Simulation summary

Crystal; Symmetry; Functional; Shear modulus [GPa]; Young's modulus [GPa]; Poisson ratio; Density [g/cm³]; Hydrostatic bulk modulus [GPa]; Universal anisotropy index
CdZnGe2As4; I-4; r2SCAN meta-GGA; 36.6; 92.6; 0.26; 5.41; 65.2; 0.56
triclinic Ca₂N₂Se; P1̄, no. 2; r2SCAN meta-GGA; 32.8; 83.1; 0.27; 3.35; 58.1; 1.1
Ca3Pt4Ga2; C2/m; r2SCAN meta-GGA; 32.5; 86.9; 0.34; 9.16; 85.0; 0.60
tetragonal BaY₄Zn₅; P4/mmm, no. 123; r2SCAN meta-GGA; 30.5; 76.9; 0.26; 5.59; 53.5; 0.37
monoclinic AlLa₄Zn; C2/m, no. 12; r2SCAN meta-GGA; 21.6; 54.0; 0.25; 5.82; 35.8; 1.0
cubic AgPdPtSb; F4̄3m, no. 216; r2SCAN meta-GGA; 23.1; 65.8; 0.43; 12.8; 147; 5.1
tetragonal AgPd₃Pt₂; P4/mmm, no. 123; r2SCAN meta-GGA; 56.6; 154; 0.36; 14.7; 189; 1.1
Ni3InAl2; P4/mmm; r2SCAN meta-GGA; 71.7; 187; 0.30; 7.42; 159; 0.90
tetragonal Au₄InSbSn₂; I4/mmm, no. 139; r2SCAN meta-GGA; 13.2; 37.7; 0.42; 11.4; 83.2; 27
francisite-type BiCu₃IO₈Se₂; -; r2SCAN+rVV10; 25.3; 67.0; 0.32; 5.98; 60.7; 0.57
TiNbAs2; P-3m1; r2SCAN meta-GGA; 72.9; 185; 0.27; 6.79; 133; 2.1
orthorhombic GePd₃Y₄; Pmm2, no. 25; r2SCAN meta-GGA; 26.9; 73.3; 0.36; 6.85; 87.4; 0.60
orthorhombic AgLa₂Ni₂; Cmmm, no. 65; r2SCAN meta-GGA; 17.8; 48.8; 0.37; 7.61; 64.4; 0.14
tetragonal Au₂BaY; P4/mmm, no. 123; r2SCAN meta-GGA; 20.7; 55.4; 0.34; 9.54; 56.5; 0.26
CaAg4Bi; F-43m; r2SCAN meta-GGA; 24.0; 64.8; 0.35; 8.76; 71.6; 0.18
Pb2Al2Si2O9; Pbcn; r2SCAN meta-GGA; 68.3; 168; 0.23; 6.15; 103; 0.07